DFT results

| formula | symmetry | theory | electronic permittivity | ionic permittivity | refractive index | birefringence | reflectance below the gap | electronic polarisability [Å³ per formula unit] |
|---|---|---|---|---|---|---|---|---|
| Ba2CuF6 | I4/mmm | r2SCAN and HSE06 | 2.50 | 11.9 | 1.58 | 0.003 | 0.051 | 10.7 |